r²SCAN gives Lu$_{3}$MoO$_{6}$ (space group R$\bar{3}$, No. 148) (remark: doubtful: the run may have ended in a false, metastable or unconverged electronic or spin state) a net magnetic moment μ of 0.0 μB per atom.